GGA-PBEsol run on tetragonal trinickel phosphide (Ni3P) (space group I-4, tetragonal) finished: spin moment of Ni = 0.00 μB
r²SCAN0 run on CuAl2-type Zr2Ni finished: spin moment of Ni = 0.47 μB